DFT results

With ωB97M-V/SMD//B3LYP-D4, we obtain for the second transition state in the aqueous cleavage of the Ge-O bond of Ge(OH)2F-OSiH3 (a cluster model of SiGe's oxide) by HF2⁻ (3 further explicit waters, etchant at 1 mol/L, associative path; at this point: Ge-F forms and H transfer) a Ge–O(leaving group) Wiberg bond index of 0.65, a charge of the central Ge in Knizia's intrinsic atomic orbital scheme of 1.77 e, an IAO partial charge of the leaving oxygen atom of -1.00 e and a Ge-F Wiberg bond order (forming bond) of 0.15. Calculations on the first transition state in the aqueous cleavage of the Ge-O bond of Ge(OH)3-OSiH3 (a cluster model of SiGe's oxide) by water (helped by NH3) (3 further explicit waters, etchant at 1 mol/L, associative path; at this point: Ge-O forms and H transfer) with ωB97M-V/SMD//B3LYP-D4 yield a Ge–O(leaving group) Wiberg bond index of 0.62, a charge of the central Ge in Knizia's intrinsic atomic orbital scheme of 1.72 e, an IAO partial charge of the leaving oxygen atom of -1.01 e and a Ge-O Wiberg bond order (forming bond) of 0.32. With ωB97M-V/SMD//B3LYP-D4, we obtain for the first intermediate in the aqueous cleavage of the Ge-O bond of Ge(OH)3-OSiH3 (a cluster model of SiGe's oxide) by HF (3 further explicit waters, etchant at 1 mol/L, associative path; at this point: adduct) a Ge–O(leaving group) Wiberg bond index of 0.54, a charge of the central Ge in Knizia's intrinsic atomic orbital scheme of 1.76 e, an IAO partial charge of the leaving oxygen atom of -0.97 e and a Ge–F Wiberg index for the newly created bond of 0.47. Calculations on the third transition state in the aqueous cleavage of the Ge-O bond of Ge(OH)3-OGe(OH)3 (a cluster model of GeO2) by H2PO4⁻ (3 further explicit waters, etchant at 1 mol/L, associative path; at this point: Ge-O breaks) with ωB97M-V/SMD//B3LYP-D4 yield a Ge–O(leaving group) Wiberg bond index of 0.17, a charge of the central Ge in Knizia's intrinsic atomic orbital scheme of 1.77 e and an IAO partial charge of the leaving oxygen atom of -0.83 e.